| crystal | space group | case | method | work function [eV] | observed |
|---|---|---|---|---|---|
| Mg2Pt | I4/mcm | (110) surface, ending in Mg over 2 Pt | r2SCAN | 3.94 | - |
| tetragonal SrAu<sub>3</sub>Ga<sub>4</sub> | P4/mmm, #123 | (100) face, outermost layer Au<sub>2</sub>Ga<sub>2</sub>, subsurface SrAuGa<sub>2</sub> | r2SCAN | 4.64 | - |
| Sr4MgZn | P4/mmm | (100) surface, ending in Sr2Zn over Sr2Mg | r2SCAN | 2.79 | - |
| La2Rh5B4 | Fmmm | (010) surface, ending in 2 B over 4 Rh | r2SCAN | 5.26 | - |
| Fe4Mn8Y (001) surface | Cm | outermost layer Y, subsurface 2 Fe | r2SCAN | 3.44 | - |
| orthorhombic YCo<sub>2</sub>RhSi<sub>2</sub> | Imma, #74 | (011) face, outermost layer Si, subsurface Si and Co<sub>2</sub>Rh<sub>2</sub> | r2SCAN | 4.84 | - |
| cubic Ti<sub>4</sub>P<sub>3</sub> | I-43d, #220 | (310) face, outermost layer Ti, subsurface P | r2SCAN | 3.66 | - |
| orthorhombic Sc<sub>3</sub>Te | Cmcm, #63 | (010) face, outermost layer Te, subsurface 2 Sc | r2SCAN | 3.74 | - |
| cubic VAl<sub>10</sub> | Fd-3m, #227 | (110) face, outermost layer 5 Al, subsurface 2 Al | r2SCAN | 4.12 | - |
| tetragonal Zr<sub>2</sub>PdH<sub>2</sub> | I4/mmm, #139 | (001) face, outermost layer Pd, subsurface Zr | r2SCAN | 4.31 | - |
| tetragonal Th<sub>2</sub>Ag | I4/mcm, #140 | (110) face, outermost layer half a plane of Ag, subsurface Th | r2SCAN | 3.42 | - |
| Ni3Cu | P4/mmm | (100) surface, ending in half a plane of Ni over NiCu | r2SCAN | 4.43 | - |
| cubic Ni<sub>2</sub>Zn<sub>3</sub>Ge | Fd-3m, #227 | (100) face, outermost layer half a plane of Zn, subsurface Zn | r2SCAN | 4.34 | - |
| tetragonal La<sub>2</sub>IrPdAs<sub>2</sub>O<sub>2</sub> | P-4m2, #115 | (102) face, outermost layer IrO, subsurface As | r2SCAN | 3.62 | - |
| Ti2Pt2GaSb | I-42d | (001) surface, ending in half a plane of Pt over Ti2GaSb | r2SCAN | 4.17 | - |
| tetragonal CeRh<sub>2</sub>P<sub>2</sub> | P4/nmm, #129 | (001) face, outermost layer half a plane of P, subsurface Ce | r2SCAN | 3.99 | - |
| tetragonal PbTe<sub>3</sub> | P4/mmm, #123 | (001) face, outermost layer PbTe, subsurface 2 Te | r2SCAN+rVV10 | 4.67 | - |
| fcc caesium | - | (110) face, outermost layer Cs, subsurface Cs | r2SCAN | 1.91 | Cs (bcc, Im-3m): work function = 2.18 eV (single crystal, (110) face) |
| hexagonal CaZnSn | P6<sub>3</sub>mc, #186 | (10-12) face, outermost layer half a plane of Zn, subsurface Sn and 2 Ca | r2SCAN | 3.46 | - |
| orthorhombic BaPtAuAl<sub>5</sub> | Imm2, #44 | (100) face, outermost layer BaPtAuAl<sub>5</sub>, subsurface BaPtAuAl<sub>5</sub> | r2SCAN | 4.01 | - |
| SrAu2O4 | I41/a | (121) surface, ending in half a plane of Au over O | r2SCAN | 5.56 | - |
| hexagonal Ta<sub>5</sub>S<sub>8</sub> | P6<sub>3</sub>/mmc, #194 | (0001) face, outermost layer Ta, subsurface 4 S | r2SCAN | 4.04 | - |
| tetragonal Sc<sub>3</sub>Pt<sub>2</sub>Au | P4/mmm, #123 | (100) face, outermost layer 3 Sc, subsurface Pt<sub>2</sub>Au | r2SCAN | 3.63 | - |
| tetragonal ordered Ta<sub>0.25</sub>Nb<sub>0.75</sub>Ru | P4/mmm, #123 | (001) face, outermost layer half a plane of Ru, subsurface Nb, Ru and Ta | r2SCAN | 3.95 | - |